First-principles data

- monoclinic Cl1 Sb1 Se1 (C2/m), two-dimensional (2D) nanosheet, N = 4 layers: rVV10 computed Eg 0.76 eV
- orthorhombic Au1 La2(001) surface (Pnma), film thickness 4.7 Å: HSE06 computed Eg 0.00 eV
- monoclinic Al3 Ga1 In3 N7 (Cm): HSE06 computed Eg 2.13 eV
- CuC3NH4I (P-1), sheet, 2 layers: r²SCAN+D4+SOC computed Eg 1.02 eV
- tetragonal Ce1 Rh2 Sn2 (P4/nmm): PBEsol computed Eg 0.00 eV
- monoclinic Nb1 Ta3 V1(010) surface (C2/m), film thickness 4.5 Å: HSE06 computed Eg 0.00 eV
- tetragonal Mg1 Mo2 Si2(100) surface (P4/mbm), film thickness 6.6 Å: HSEsol computed Eg 0.00 eV
- monoclinic N1 Ni2 Sn2 Sr2(010) surface (C2/m), film thickness 4.2 Å: r2SCAN computed Eg 0.00 eV